First-principles data

With detailed balance with unit sticking on RPBE//rev-vdW-DF2, we obtain for Hhfac adsorbed on Al-terminated θ-CuAl2(001) (Hhfac: hexafluoroacetylacetone (enol)) (remark: the same calculation in rev-vdW-DF2 missed its lab check on binding energies) a log₁₀ of the desorption rate coefficient in s⁻¹ at 200 °C of 4.7, a log₁₀ of the desorption rate coefficient in s⁻¹ at 300 °C of 7.2 and a log₁₀ of the desorption rate coefficient in s⁻¹ at 400 °C of 9.0.
Calculations on AlF on the (111) surface of rhodium with detailed balance with unit sticking on r²SCAN+rVV10//rev-vdW-DF2 (remark: the same calculation in rev-vdW-DF2 missed its lab check on binding energies; the slab's lower magnetic state isn't used) yield a log₁₀ of the desorption rate coefficient in s⁻¹ at 200 °C of -22.9, a log₁₀ of the desorption rate coefficient in s⁻¹ at 300 °C of -16.2 and a log₁₀ of the desorption rate coefficient in s⁻¹ at 400 °C of -11.5.
With detailed balance with unit sticking on rev-vdW-DF2, we obtain for CH4 on the (10-15) surface of ruthenium (remark: this method missed its lab check on binding energies) a log₁₀ of the desorption rate coefficient in s⁻¹ at 200 °C of 10.8, a log₁₀ of the desorption rate coefficient in s⁻¹ at 300 °C of 11.3 and a log₁₀ of the desorption rate coefficient in s⁻¹ at 400 °C of 11.5.
With detailed balance with unit sticking on r²SCAN+rVV10//rev-vdW-DF2, we obtain for MoOCl2 on the (321) surface of molybdenum (remark: the same calculation in rev-vdW-DF2 missed its lab check on binding energies; some starts fell apart, so it may be short-lived) a log₁₀ of the desorption rate coefficient in s⁻¹ at 200 °C of -50.3, a log₁₀ of the desorption rate coefficient in s⁻¹ at 300 °C of -38.3 and a log₁₀ of the desorption rate coefficient in s⁻¹ at 400 °C of -29.8.
Calculations on SiH3Br adsorbed on W(110) with detailed balance with unit sticking on RPBE//rev-vdW-DF2 (remark: the same calculation in rev-vdW-DF2 missed its lab check on binding energies; some starts fell apart, so it may be short-lived) yield a log₁₀ of the desorption rate coefficient in s⁻¹ at 200 °C of -5.5, a log₁₀ of the desorption rate coefficient in s⁻¹ at 300 °C of -1.6 and a log₁₀ of the desorption rate coefficient in s⁻¹ at 400 °C of 1.0.
With detailed balance with unit sticking on RPBE//rev-vdW-DF2, we obtain for Al(C2H5)Cl2 on Al-terminated Al3Ta(110) (remark: the same calculation in rev-vdW-DF2 missed its lab check on binding energies) a log₁₀ of the desorption rate coefficient in s⁻¹ at 200 °C of 7.0, a log₁₀ of the desorption rate coefficient in s⁻¹ at 300 °C of 8.8 and a log₁₀ of the desorption rate coefficient in s⁻¹ at 400 °C of 10.1.
With detailed balance with unit sticking on r²SCAN+rVV10//rev-vdW-DF2, we obtain for Ni(CH2CHCH2)Cp adsorbed on Si-terminated NiSi2(111) (remark: the same calculation in rev-vdW-DF2 missed its lab check on binding energies) a log₁₀ of the desorption rate coefficient in s⁻¹ at 200 °C of -1.7, a log₁₀ of the desorption rate coefficient in s⁻¹ at 300 °C of 1.7 and a log₁₀ of the desorption rate coefficient in s⁻¹ at 400 °C of 4.1.
Calculations on SiCl3F* on Si-terminated t-MoSi2(112) with detailed balance with unit sticking on rev-vdW-DF2 (remark: this method missed its lab check on binding energies) yield a log₁₀ of the desorption rate coefficient in s⁻¹ at 200 °C of 12.6, a log₁₀ of the desorption rate coefficient in s⁻¹ at 300 °C of 13.1 and a log₁₀ of the desorption rate coefficient in s⁻¹ at 400 °C of 13.4.